{"formula": "MgZn3Se4", "sg": "P-43m", "case": "As on Mg's site, an ordered alloy", "xc": "DD-RSH-CAM", "shortest As–Zn bond length, q = -1 [Å]": 2.51, "displacement of As from the lattice site in charge state -1 [Å]": 0.81}
{"formula": "(10-10)-oriented β-Si3N4 covered by NH2 and NH species at respective areal densities of 4.5 and 4.5 per nm²", "case": "etch step (*N)SiF3 + HF(g) → *NH + SiF4(g) (HF breaking the last Si-N back bond, with a neighbouring group of the surface as the proton's relay; once the site has reacted with 2 HF; the site also has a dative bond to *NH2), 1.32 nm² cell", "xc": "HSE06-D3(BJ)//r²SCAN+rVV10 with a ωB97M-V cluster correction", "remark": "r2SCAN+rVV10 missed its lab check on barriers", "E_act (adsorbed reactants → TS) [eV]": 1.64, "barrier height relative to the separated reactants [eV]": 0.86, "energy barrier for the back reaction from the adsorbed product complex [eV]": 1.58, "overall energy barrier (largest increase from any state to a subsequent one, including desorption) [eV]": 1.64}
{"formula": "rock-salt magnesium monoxide", "case": "Hg-for-Mg substitution (HgMg), net spin 0 μB at charge 0 and 1 μB at charge -1", "xc": "DD-r²SCAN", "(0/-1) level relative to the valence band maximum [eV]": 6.88, "(0/-1) level's depth below the conduction band minimum [eV]": 1.74}
{"formula": "unsupported (112) nanosheet comprising 8 cationic layers of t-HfO2 (P42/nmc)", "case": "indexed on a 3.6 × 3.6 × 5.2 Å cell, with 1 NH3 taken up on each face per 36 Å² cell", "xc": "PBEsol on r²SCAN+rVV10 geometries", "remark": "not checked against measurements; it may have no barrier to the lower form; sensitive to the arrangement of H; only metastable", "abs. face-to-face vacuum-level offset [eV]": 0.09}
{"formula": "hafnium diboride (HfB2)", "sg": "P6/mmm", "case": "C bound to the B vacancy", "xc": "r²SCAN+rVV10 on rescaled r²SCAN geometries", "remark": "not checked against measurements", "base-10 logarithm of the number of vacancies per host atom needed to bind half of the carbon atoms at 100 °C": -85.2, "base-10 logarithm of the number of vacancies per host atom needed to bind half of the carbon atoms at 400 °C": -47.3, "base-10 logarithm of the number of vacancies per host atom needed to bind half of the carbon atoms at 800 °C": -29.8}
{"formula": "copper (Cu)", "sg": "Fm-3m", "case": "cleavage along a (100) plane doped with In at Cu sites, 3.92 In per nm² or 1 per 4 primitive cells of the plane, neutral cell, cut between atomic planes 1.79 Å apart, with In on the relaxed surface after cleaving", "xc": "DFT (r2SCAN)", "q_Bader(In) [e]": 0.33, "shortest In-Cu interatomic distance [Å]": 2.588, "height h_In above the highest host surface atom [Å]": 0.54}
{"formula": "GaN(0001)–Al2O3 interface structure", "case": "Ga atom (bonded to 2 O at 1.87 to 2.07 Å and 2 N at 1.96 to 1.97 Å; 2.6 Å from the defect's centre; 0.5 Å into the GaN from the interface at the Ga face (0001) of GaN) at an N vacancy with added 2 F (charge +1; 1.1 Å into the GaN from the interface at the Ga face (0001) of GaN) in a stack", "xc": "hybrid DFT (HSE06)", "remark": "one small model of the interface; the glass has partly ordered; includes a wider rearrangement of the stack", "net charge on Ga from ground-state IAO population analysis [e]": 1.02}
{"formula": "cleavage by HF with HCl of the Si–O bond of Si(NH2)2(OH)–OSiH3, a silicon oxynitride cluster, in aqueous medium", "case": "3 further explicit waters, etchant at 1 mol/L, its parts already together, associative path", "xc": "r²SCAN-D4/SMD//B3LYP-D4", "remark": "this method missed its lab check; the change with temperature is unreliable; probably overstates the barrier, as another protonated group would leave first; another path, with a much lower barrier, may be taken instead", "base-10 logarithm of the per-bond Eyring rate in s⁻¹ at 80 °C and a pre-associated etchant concentration of 1 mol L⁻¹": 8.1}
{"formula": "Nb4N3", "sg": "I4/mmm", "case": "Pd in an interstitial position (Pd_i)", "xc": "RPBE on r²SCAN geometries", "remark": "not checked against measurements", "Pd defect formation energy (reference: elemental bulk Pd) [eV]": 3.92}
{"formula": "pristine Co(0001)", "case": "C atom (bonded to H, 2 C and Ru; one of 5 alike) of intact adsorbed RuCp2, coverage 1.19 per nm²", "xc": "RPBE ΔSCF on r²SCAN+rVV10 geometries", "remark": "not checked against measurements; partly dissociated, with a bond stretched by over 18%; at best metastable, as a reacted form is lower", "E_B(C 1s) + Φ(adsorbate-free surface) − E_B(C 1s, C bonded to H, 2 C and Ru in RuCp2 gas) [eV]": -0.57}
{"formula": "diamond cubic elemental silicon", "case": "C-Au pair (C_i–Au_Si), net spin 1 μB at charge 0 and 0 μB at charge -1", "xc": "hybrid DFT (HSE06)", "remark": "the spin is unsure; the same atoms are lower as another defect; may be a broken-symmetry spin state", "ΔQ (0/-1) [amu^½ Å]": 1.32, "max. atomic displacement, 0/-1 [Å]": 0.09}
{"formula": "InAl3As4", "sg": "P-43m", "case": "Cr in an interstitial position (Cr_i), an ordered alloy", "xc": "DD-RSH-CAM", "remark": "a lower state may be missing; a charge may not be stable; this method missed its lab check", "maximum stable charge state [e]": 2}